Task: estimate the MACE-MPA-0 (machine-learned potential) result for Bi4S3O3 [Cc] (remark: doubtful: the cell and its end members may not have kept one structure).
Answer: formation energy referenced to the P31c phases of Bi2O3 and Bi2S3 34.71 meV per atom